At the PBEsol level, Mg3SbAs [P2/c] (2 + 2 superlattice) shows a mean Sb–neighbor distance (7 nearest neighbors) of 2.943 Å and a mean As–neighbor distance (7 nearest neighbors) of 2.775 Å.